Calculated properties

DFT (PBE) run on Ge3As4 (P-43m) finished: longitudinal sound speed in the polycrystalline material = 4.076 km/s, transverse elastic wave velocity in the polycrystal = 2.349 km/s, θD^el = 269.0 K
DFT (PBEsol) run on GaAlN₂ (P3m1), (112̄0) face, t_film = 7.9 Å (remark: doubtful: it includes the strain energy of another functional's geometry) finished: γ_surf = 2.1 J m⁻²
HSE03 run on MoSnSi (P3₂12), (0001) face, t_film = 9.3 Å finished: electron work function = 4.3 eV
PET-OMat-S+D3(BJ) (machine-learned potential) run on BiSbSe₃ (R3m), free-standing 2D crystal, 2L finished: cleaving energy = 0.4 J m⁻²